Calculated properties

VFe₄ in #139 by DFT-PBEsol (remark: doubtful) → net magnetic moment 1.50 μB per atom